1. ZnO, Fe interstitial (Fe_i), q = +3, S = 5/2, without phonon–carrier scattering, n_def = 1×10²⁰ cm⁻³: HSE06 (partly with r2SCAN force constants) + T-matrix and Boltzmann transport (remark: the same calculation in r2SCAN missed its lab check on dopants that give free carriers; the defect's scattering is probably a little low; leaves out scattering by the defect's spin or reorientation; the longest shear waves are probably too slow) defect contribution to the mean phonon scattering rate at 0.5 THz 0.25 ns⁻¹, defect contribution to the mean phonon scattering rate at 1 THz 4.0 ns⁻¹
2. 3-atom Ti cluster on H-covered Si(100)-(2×1), each dimer atom bearing one H, lowest-energy configuration found, surface reaction allowed: rev-vdW-DF2 (remark: the same calculation in r2SCAN+rVV10 missed its lab check; an atom lies within the surface; it reacts with the surface, and a lower structure may well be missing) per-atom dissociation energy of the supported cluster into isolated adatoms 1.05 eV
3. (001) slab of ZrO2 in the monoclinic P21/c phase between shorted Rh(110) capacitor plates, thickness 8 cation planes, lattice fixed to that of the polar phase, twofold (a) axis along the long axis of the polar phase, fcc Rh electrodes matched to the film, abrupt single-domain: RPBE on r2SCAN+rVV10 geometries (remark: the same calculation in HSE06 missed its lab check) n-type Schottky barrier height ΦBn (mean of the two interfaces) 1.22 eV, mean VBO of the two electrode interfaces (EF − EV) 2.54 eV
4. C on N's site near the interface of Al2O3 on GaN(0001), 1.5 Å into the GaN from interface 1, the Ga face, (0001), of GaN against Al2O3: r2SCAN meta-GGA (remark: one site in one model; includes a wider rearrangement of the stack; its depth differs with its charge; the same calculation in HSE06 missed its lab check) (+3/0) charge transition level above the VBM of GaN 0.11 eV, (+3/-1) charge transition level above the VBM of GaN 0.18 eV
5. monoclinic HfO2 (P21/c), Nb on Hf's site next to interstitial N, charge -1, spin 1/2, about C1 symmetry, nucleus: Nb with 7 O at 2.00 to 2.33 Å and 1 N at 2.10 Å, part of the defect and with the most spin: PBEsol on HSE06 geometries (remark: transition-metal guests' couplings missed their lab check; this charge is never the stable one; much of the isotropic part may be the PAW potential's error; the PAW potential put a test molecule's isotropic part far off; the orbital term is left out, and may be large) isotropic hyperfine parameter a(⁹³Nb) -147 MHz
6. N adsorbed on Si-terminated ZrSi2(021), axes c < a < b, the most weakly bound atom of an adsorbed layer of 4.9 N atoms/nm² (3 per cell), with the others left on the surface, most stable site: rev-vdW-DF2 lowest of the three vibrational frequencies of N (host atoms fixed) 322 cm-1, N vib. freq. (fixed host, 2nd highest of 3 modes) 370 cm-1, N local vibrational mode (LVM) frequency, highest of three, host frozen 772 cm-1
7. reaction Ru(PhEt)(chd)* + O* → Ru(cyclo[C(CH2CH2)CHCHCHCHCH])(chd)* + OH* on Ru(10-15) precovered with 5.9 O per nm², 1.69 nm² cell, PhEt: ethylbenzene, chd: 1,3-cyclohexadiene: optB88-vdW//rev-vdW-DF2 (remark: the same calculation in rev-vdW-DF2 missed its lab check on clean surfaces' barriers; the barrier may be far too high, as the path may not begin at the reactant's lowest pose; the layer rearranges into a higher form than its reference, and a lower one may exist; the search may have missed a lower arrangement of the layer; the clean surface was searched harder than the layer; the clean surface's cell may differ in width) transition-state energy relative to that on the clean surface, both referenced to the gas phase 3.45 eV
8. Pca2₁ HfO2 with Sr on 6.25% and Mo on 6.25% of the cation sites, fully relaxed, one Hf28Sr2Mo2O64 special quasirandom structure (SQS), single-domain, x_1 along the long axis and x_3 along P, with P referenced to fluorite: HSE06 hybrid DFT (remark: not checked against measurements) C11 202 GPa, C22 339 GPa, C33 352 GPa, C23 101 GPa, C13 44 GPa, C12 66 GPa
9. Hf(NH2)Br2(ads) → Hf(NH2)Br(ads) + Br(ads) on HfN(100) with mixed Hf/N termination: rev-vdW-DF2 (remark: this method puts whole depositions too far uphill) reaction energy relative to isolated adsorbed species, without coadsorbate interactions -0.06 eV
10. cubic BAs (F-43m), Sb on B's site, in its lowest form at each charge: DD-r2SCAN (remark: not checked against measurements) P_min (q = 0), lowest principal value of the elastic dipole tensor Pij (P > 0 for expansion) 19.5 eV, intermediate eigenvalue of the elastic dipole tensor in charge state 0 (positive for lattice expansion) 19.5 eV, largest eigenvalue of the defect force-dipole tensor at charge 0 (positive when the defect expands the lattice) 29.1 eV
11. Ni3Si (Pm-3m), Sc diffusing by the vacancy mechanism, Sc_Ni + V_Ni start, lowest-energy pair with Sc on the Si site, rich limits from the elemental phases or spontaneous vacancy formation, competing phases ignored: optB86b-vdW on r2SCAN geometries (remark: the same calculation in r2SCAN missed its lab check; an upper bound; diffusion in real samples may be far faster) diffusion activation energy at the equilibrium vacancy concentration under Ni-rich conditions 2.28 eV, diffusion activation energy at the equilibrium vacancy concentration under Si-rich conditions 1.68 eV
12. an O vacancy near the interface of Hf0.5Zr0.5O2/SiO2 on Si(001), 0.1 Å into the amorphous SiO2 from interface 2, the first interface of SiO2 with Hf0.5Zr0.5O2: HISS (remark: one site in one model; shallow levels aren't counted) thermodynamically stable charge state with the Fermi level at the Si valence band maximum 2 e, stable charge q with the Fermi energy at the bottom of the Si conduction band 0.00 e
13. HNMe2 adsorbed on α-quartz SiO2(10-10) with 7.6 vicinal silanols per nm², adsorbed as the whole molecule, 0.76 per square nanometre: r2SCAN+rVV10 (remark: this method missed its lab check; at best metastable, as a reacted form is lower in r2SCAN+rVV10) electronic adsorption energy ΔE_ads, exothermic negative -0.87 eV
14. bilayer of a-Al2O3 on top of a-InGaZnO4, O atom (bonded to 3 Al at 1.73 to 1.90 Å; 4.3 Å from the defect's centre; 2.1 Å into the amorphous Al2O3 from the interface) at an O vacancy with 2 N in place of 2 O beside it (charge 0; 0.6 Å into the amorphous InGaZnO4 from the interface) in a stack: r2SCAN ΔSCF on HSE06 geometries (remark: atoms' shifts narrowly missed their lab check; one small model of the interface; includes a wider rearrangement of the stack) oxygen 1s binding energy minus its average over the interior of the amorphous Al2O3 lacking the defect -0.68 eV
15. bare Ir(111) surface, reaction Ti(NMe2)4 → Ti(NMe2)3* + NMe2* (dissociative adsorption), 1.02 nm² surface cell: RPBE//r2SCAN+rVV10 (remark: r2SCAN+rVV10 missed its lab check on barriers; crowded by its periodic images; the saddle may be that of another motion) transition-state energy relative to the adsorbed state 0.22 eV, TS energy vs. separated reactants 0.93 eV, activation energy for the back reaction 0.44 eV, energetic span of the reaction path (largest rise from any state to a later one) 0.93 eV
16. bare β-Ga2O3(010), C atom (in C2H5Zn; bonded to 2 H, C and Zn) of reacted ZnEt2 (split into C2H5Zn (on Ga and O) and C2H5 (on Ga)), coverage 0.73 per nm²: HSE06 ΔSCF on r2SCAN+rVV10 geometries (remark: its lab check passed, but had no case like this; the surface is metastable, as it has a lower form; other products may be lower) C 1s binding energy (referenced to the vacuum level of the adsorbate-free surface, calibrated to one measured line) 290.77 eV
17. C_i near the interface of nitrided SiO2 with polar-face 4H-SiC, 5.5 Å into the amorphous SiO2 from interface 1, the Si face, (0001), of 4H-SiC against nitrided SiO2, bonded to 1 O + 1 Si at charge +2, bonded to 1 O + 2 Si at charge -1: HISS (remark: one site in one model; includes a wider rearrangement of the stack; the same calculation in HSE06 missed its lab check) thermodynamic charge-state transition energy (+2/0) measured from the valence band top of 4H-SiC 0.79 eV
18. dimerized Si0.5Ge0.5(100) with OH at the Si end and H at the Ge end of each dimer, on alternating sides of the row, etch step (*Ge)2(*GeH)Si(OH) + HF(g) + HF(g) → (*Ge)(*GeH)SiF(OH) + *GeH + HF(g) (HF breaking the Si-Ge back bond, with a second HF as the proton's relay), Si site with initial bond lengths Si-O 1.66 Å and Si-Ge 2.39, 2.39, 2.46 Å, breaking the 2.39 Å bond, 1.22 nm² cell: rev-vdW-DF2//r2SCAN+rVV10 (remark: not checked against measurements; a better way to the gas may need less; one random arrangement of the alloy) desorption energy E_des of the volatile product 0.33 eV
19. a-In–Ga–Zn–O with cation ratio In:Ga:Zn = 1:1:4, O atom (bonded to 1 In and 3 Zn; 2.47 Å from the defect) at interstitial H (charge +1; as a hydroxyl; nearest metals Zn at 2.4 Å, Zn at 2.4 Å, Zn at 2.5 Å, Zn at 2.7 Å and In at 2.7 Å): r2SCAN meta-GGA (remark: not checked against measurements; a learned potential made the glass; without the cell's charged background, about 0.2 eV higher per unit of positive charge; with the core hole its sign may differ) O 1s XPS binding energy shift (initial-state approximation) referenced to the mean of all O sites in the defect-free film -0.18 eV, ΔEB(O 1s, initial state) with respect to the same site in the defect-free cell 0.01 eV
20. gas-phase reaction e + ReOF4 → ReOF3 + F⁺ + 2e: CCSD(T)//ωB97X-D3(BJ) (remark: not checked against measurements; some of this molecule's thresholds have a large triples correction) thermodynamic threshold energy at 0 K 22.01 eV
21. the reaction Ni(Me-amd)* → Ni* + Me-amd* on Si-terminated NiSi2(111) precovered with 5.2 CH3 per nm², 1.15 nm² cell, Me-amd: N,N'-dimethylacetamidinate: optB88-vdW//rev-vdW-DF2 (remark: this method puts whole depositions too far uphill) reaction energy relative to isolated adsorbed species, without coadsorbate interactions 0.24 eV
22. Si atom dissolved interstitially in amorphous Hf41Si11N48, initially placed in the largest voids and relaxed, averaged over sites: r2SCAN meta-GGA (remark: a learned potential made the glass) Bader charge of Si at the transition state of the easiest hop -0.08 e, Si Bader volume in the transition state for the lowest-barrier migration hop 19.6 Å3, magnetic moment of Si at the saddle point of the lowest-barrier hop 0 μB, d_min(Si–X), X = any atom, at the lowest-energy-barrier saddle point 1.90 Å
23. P42/nmc tetragonal Hf0.75Zr0.25O2 containing 3.12% silicon on the metal sites, fully relaxed, single Hf23Zr8SiO64 SQS: r2SCAN+rVV10 (remark: the tetragonal cell is distorted, and is tetragonal only on average; the atoms moved further after the cell was relaxed, which leaves some stress) effective coordination number of Si 4.0, average bond length lav of Si 1.664 Å, effective coordination number of Hf 6.5, average bond length lav of Hf 2.123 Å, effective coordination number of Zr 6.7, average bond length lav of Zr 2.149 Å
24. the gas-phase protolysis Ta(CH3)3ClF + HF → Ta(CH3)3F2 + HCl: ωB97M-V//ωB97X-D3(BJ) (remark: this method missed its lab check on activation energies) activation enthalpy ΔH‡ at 298 K for the singlet pathway from isolated reactants 16.0 kJ mol⁻¹
25. alpha-Al2O3, Ni dopant on an Al site (Ni_Al), charge -1, spin 1, about C3 symmetry, nucleus: Al with 6 O at 1.83 to 2.01 Å, 2.76 Å from the atom with the most spin, mean of 3 alike: DD-PBE0 on HSE06 geometries (remark: the isotropic part lacks core polarization) isotropic hyperfine parameter a for ²⁷Al -1.38 MHz, axial part b of the aluminum-27 hyperfine interaction (A∥ = A_iso + 2b) 0.88 MHz
26. reaction MoH(Cp)* → MoH* + (Cp)* on Si-terminated Mo5Si3(110): optB88-vdW//rev-vdW-DF2 (remark: this method puts whole depositions too far uphill) reaction energy relative to isolated adsorbed species, without coadsorbate interactions 2.42 eV
27. a-In–Ga–Zn–O with cation ratio In:Ga:Zn = 1:4:1, Zn atom (bonded to 5 O; 3.14 Å from the defect) at an O vacancy (charge 0; the missing O was bonded to 1 In, 2 Ga and 1 Zn; nearest metals Ga at 1.5 Å, Zn at 1.8 Å, In at 2.3 Å, Ga at 2.8 Å and Zn at 3.1 Å): HSE06 on r2SCAN geometries (remark: such values missed their lab check; a learned potential made the glass) C_Q (e²qQ/h) of ⁶⁷Zn -20.0 MHz
28. ordered Hf0.5Zr0.5O2 (Pc), La–La defect pair (La_Zr–La_Hf), polar orthorhombic phase, Hf and Zr in alternate (001) planes, charge -1, spin 1/2, about C1 symmetry, nucleus: La with 8 O at 2.21 to 3.02 Å, part of the defect, 4.71 Å from the atom with the most spin: HSE06 hybrid DFT (remark: this charge is never the stable one; the defect's images may have set the spin's place) atomic spin population (Voronoi partitioning) 0.008 electrons, s-orbital spin population in the atom's PAW sphere 0.001 electrons, l = 1 component of the spin population in the atom's PAW sphere 0.006 electrons, atomic f spin population ρf (PAW sphere) 0.001 electrons
29. 4H-SiC (P6_3mc), defect pair of a vanadium dopant on a Si site and a Be dopant on a Si site, 4H polytype, charge 0, spin 1/2, on the hexagonal site of Si and the quasi-cubic site of Si, about C1 symmetry, nucleus: Si with 4 C at 1.86 to 1.90 Å, 1.86 Å from the atom with the most spin, the 2nd highest in isotropic coupling's size of 3 such: r2SCAN on HSE06 geometries atomic spin population (Voronoi partitioning) 0.003 electrons
30. CHCHCCHC adsorbed on η2-CuAl(001) terminated by Al and Cu (axes b < c < a): RPBE//rev-vdW-DF2 (remark: the same calculation in rev-vdW-DF2 missed its lab check) formation energy (reference species: CH4(g), H2(g)) 8.43 eV
31. gaseous SeCl, name: selenium monochloride: binary-encounter-Bethe (BEB) theory on G0W0 levels//ωB97X-D3(BJ) (remark: not checked against measurements) electron energy E_max at peak ionization cross section 62 eV
32. an N vacancy with added H near the interface of Si3N4 on the polar faces of GaN, 1.4 Å into the amorphous Si3N4 from interface 2, the N face, (000-1), of GaN against Si3N4: HSE06 hybrid DFT (remark: one site in one model; the passivant doesn't stay bonded at the defect; its depth differs with its charge) net spin magnetic moment in charge state +2 0.00 μB, shortest bond length of the H atom, to N, charge state +2 1.023 Å, net atomic charge on the H atom from IAO population analysis, charge state +2 0.31 e